Simulation summary

With PBEsol ΔSCF on r2SCAN+rVV10 geometries, we obtain for a surface Rh atom (bonded to 9 Rh, and to In of the adsorbate; 0.1 Å below the adsorbate-free surface's top heavy atom; one of 3 alike) beside intact adsorbed InCl3 on bare Rh(111) slab (θ = 1.01 nm⁻²) (remark: its lab check passed, but had no case like this; at best metastable, as a reacted form is lower) an E_B(Rh 3d5/2) (E_F = 0, calibrated to one experimental line) of 306.73 eV and a Rh 3d5/2 core-level shift with respect to the substrate line of -0.48 eV.